Calculated properties

According to PBEsol, La-Nb co-doped m-HfO2 (P21/c), 3.12 cat% La and 3.12 cat% Nb (stress-free, one quasi-random Hf30LaNbO64 cell) (remark: not checked against measurements) has an energy relative to the polar orthorhombic Pca2_1 phase of -50.6 meV per formula unit.

At the r²SCAN level, antipolar orthorhombic (Pbca) ZrO2 with Sc on 6.25% of the cation sites and F on 3.12% of the anion sites (stress-free, one quasi-random Zr30Sc2O62F2 cell) (remark: not checked against measurements) shows an energy relative to the polar orthorhombic Pca2_1 phase of -8.8 meV per formula unit.

At the PBEsol level, antipolar Pbca-HfO2 with 6.25% of the host cations replaced by indium and 6.25% by tantalum (stress-free, one quasi-random Hf28In2Ta2O64 cell) (remark: not checked against measurements) shows an energy relative to the polar orthorhombic Pca2_1 phase of -14.6 meV per formula unit.

According to PBEsol, vacancy-compensated Bi-doped ZrO2 in the antipolar Pbca structure, 12.5% Bi on cation sites, 3.12% V_O on O sites (stress-free, one quasi-random Zr28Bi4O62 cell) (remark: not checked against measurements) has an energy relative to the polar orthorhombic Pca2_1 phase of 1.0 meV per formula unit.

At the LDA level, vacancy-compensated Sr-doped HfO2 in the antipolar Pbca structure, 3.12% Sr on cation sites, 1.56% V_O on O sites (stress-free, one quasi-random Hf31SrO63 cell) (remark: not checked against measurements) shows an energy relative to the polar orthorhombic Pca2_1 phase of -17.1 meV per formula unit.

According to r²SCAN, t-phase (P42/nmc) HfO2 with 12.5% Ce substitution on the cation sublattice in a clustered, adjacent-site configuration (stress-free, Hf28Ce4O64 cell) (remark: the same calculation in r2SCAN+rVV10 missed its lab check; the tetragonal cell is distorted, and is tetragonal only on average) has an energy relative to the polar orthorhombic Pca2_1 phase of 47.0 meV per formula unit.

According to r2SCAN+rVV10, Hf0.5Zr0.5O2 in the monoclinic P21/c phase with cation-site fractions of 6.25% Y and 3.12% Ge and a compensating O-site vacancy fraction of 1.56% (stress-free, one quasi-random Zr15Hf14Y2GeO63 cell) (remark: not checked against measurements) has an energy relative to the polar orthorhombic Pca2_1 phase of -25.5 meV per formula unit.

At the HSE06 on r2SCAN+rVV10 geometries level, monoclinic (P21/c) HfO2 with Y on 6.25% of the cation sites, compensating vacancies on 1.56% of the O sites and uncompensated vacancies on 3.12% of the O sites (stress-free, one quasi-random Hf30Y2O61 cell) (remark: not checked against measurements; an electronic state is unsure) shows an energy relative to the polar orthorhombic Pca2_1 phase of -47.8 meV per formula unit.

According to PBEsol, cation–anion co-doped tetragonal Hf0.5Zr0.5O2 (P42/nmc) with Ta on 3.12% of cation sites and N on 1.56% of anion sites (stress-free, one quasi-random Zr16Hf15TaO63N cell) (remark: the same calculation in r2SCAN+rVV10 missed its lab check) has an energy relative to the polar orthorhombic Pca2_1 phase of 51.0 meV per formula unit.

According to LDA, carbon-doped Hf0.5Zr0.5O2, antipolar orthorhombic phase (Pbca), dopant concentration 6.25% of cation sites (stress-free, one quasi-random Hf15Zr15C2O64 cell) (remark: not checked against measurements) has an energy relative to the polar orthorhombic Pca2_1 phase of -8.5 meV per formula unit.

At the HSE06 on r2SCAN+rVV10 geometries level, t-phase HfO2 (space group P42/nmc) with 6.25 cation% La and 6.25 cation% Nb (stress-free, one quasi-random Hf28La2Nb2O64 cell) (remark: the same calculation in r2SCAN+rVV10 missed its lab check; the tetragonal cell is distorted, and is tetragonal only on average) shows an energy relative to the polar orthorhombic Pca2_1 phase of 32.1 meV per formula unit.

At the LDA level, monoclinic (P21/c) ZrO2 with Y on 3.12% of the cation sites and F on 1.56% of the anion sites (stress-free, one quasi-random Zr31YO63F cell) (remark: not checked against measurements) shows an energy relative to the polar orthorhombic Pca2_1 phase of -36.1 meV per formula unit.

At the LDA level, tetragonal (P42/nmc) ZrO2 co-doped with Gd on 6.25% and Ge on 3.12% of the cation sites, with compensating vacancies on 1.56% of the O sites (stress-free, one quasi-random Zr29Gd2GeO63 cell) (remark: the same calculation in r2SCAN+rVV10 missed its lab check) shows an energy relative to the polar orthorhombic Pca2_1 phase of -46.6 meV per formula unit.

According to HSE06 on r2SCAN+rVV10 geometries, P42/nmc tetragonal Hf0.5Zr0.5O2 containing 12.5% titanium on the metal sites (stress-free, one quasi-random Hf14Zr14Ti4O64 cell) (remark: the same calculation in r2SCAN+rVV10 missed its lab check; the tetragonal cell is distorted, and is tetragonal only on average) has an energy relative to the polar orthorhombic Pca2_1 phase of 14.6 meV per formula unit.

At the PBEsol level, the antipolar Pbca phase of HfO2 with 6.25% of the cations replaced by Al, another 3.12% by Ce and 1.56% of the O atoms removed for charge compensation (stress-free, one quasi-random Hf29Al2CeO63 cell) (remark: not checked against measurements) shows an energy relative to the polar orthorhombic Pca2_1 phase of -9.0 meV per formula unit.

According to HSE06 on r2SCAN+rVV10 geometries, monoclinic (P21/c) Hf0.5Zr0.5O2 with Ge on 6.25% of the cation sites and uncompensated vacancies on 3.12% of the O sites (stress-free, one quasi-random Hf15Zr15Ge2O62 cell) (remark: not checked against measurements) has an energy relative to the polar orthorhombic Pca2_1 phase of -43.9 meV per formula unit.

According to PBEsol, antipolar Pbca-Hf0.5Zr0.5O2 with 12.5% of the host cations replaced by lanthanum and 12.5% by tantalum (stress-free, one quasi-random Hf12Zr12La4Ta4O64 cell) (remark: not checked against measurements; the polar phase is strongly distorted) has an energy relative to the polar orthorhombic Pca2_1 phase of -3.6 meV per formula unit.

According to LDA, antipolar Pbca-HfO2 with 6.25% of the host cations replaced by indium and 6.25% by niobium (stress-free, one quasi-random Hf28In2Nb2O64 cell) (remark: not checked against measurements) has an energy relative to the polar orthorhombic Pca2_1 phase of -15.9 meV per formula unit.

According to PBEsol, cation–anion co-doped tetragonal Hf0.5Zr0.5O2 (P42/nmc) with La on 12.5% of cation sites and F on 6.25% of anion sites (stress-free, one quasi-random Hf14Zr14La4O60F4 cell) (remark: the same calculation in r2SCAN+rVV10 missed its lab check; the tetragonal cell is distorted, and is tetragonal only on average) has an energy relative to the polar orthorhombic Pca2_1 phase of 10.1 meV per formula unit.

At the r²SCAN level, antipolar orthorhombic (Pbca) HfO2 with Zr on 50% of the cation sites, with the dopants filling adjacent cation planes in turn, normal to the polar phase's a axis (stress-free, Hf16Zr16O64 cell) (remark: not checked against measurements) shows an energy relative to the polar orthorhombic Pca2_1 phase of -13.3 meV per formula unit.

According to PBEsol, B-doped tetragonal (P42/nmc) Hf0.5Zr0.5O2 with B on 6.25% of cation sites and compensating vacancies on 1.56% of O sites (stress-free, one quasi-random Hf15Zr15B2O63 cell) (remark: the same calculation in r2SCAN+rVV10 missed its lab check; the tetragonal cell is distorted, and is tetragonal only on average) has an energy relative to the polar orthorhombic Pca2_1 phase of -7.7 meV per formula unit.

At the r2SCAN+rVV10 level, P42/nmc tetragonal HfO2 containing 3.12% titanium on the metal sites (stress-free, one quasi-random Hf31TiO64 cell) (remark: this method missed its lab check) shows an energy relative to the polar orthorhombic Pca2_1 phase of 72.8 meV per formula unit.

At the r2SCAN+rVV10 level, tetragonal (P42/nmc) HfO2 with Fe on 18.8% of the cation sites and compensating vacancies on 4.69% of the O sites (stress-free, one quasi-random Hf26Fe6O61 cell) (remark: this method missed its lab check; the tetragonal cell is distorted, and is tetragonal only on average) shows an energy relative to the polar orthorhombic Pca2_1 phase of -19.4 meV per formula unit.

At the PBEsol level, cation–anion co-doped tetragonal HfO2 (P42/nmc) with V on 6.25% of cation sites and N on 3.12% of anion sites (stress-free, one quasi-random Hf30V2O62N2 cell) (remark: the same calculation in r2SCAN+rVV10 missed its lab check) shows an energy relative to the polar orthorhombic Pca2_1 phase of 34.3 meV per formula unit.